DFT results

1T-hafnium disulphide, ruthenium-for-hafnium substitution (RuHf) | HSE06 | minimum Ru–S interatomic distance in charge state 0: 2.37 Å | magnitude of the Ru displacement from its lattice site for defect charge 0: 0.03 Å | minimum Ru–S interatomic distance in charge state -1: 2.44 Å | magnitude of the Ru displacement from its lattice site for defect charge -1: 0.01 Å | minimum Ru–S interatomic distance in charge state -2: 2.45 Å | magnitude of the Ru displacement from its lattice site for defect charge -2: 0.16 Å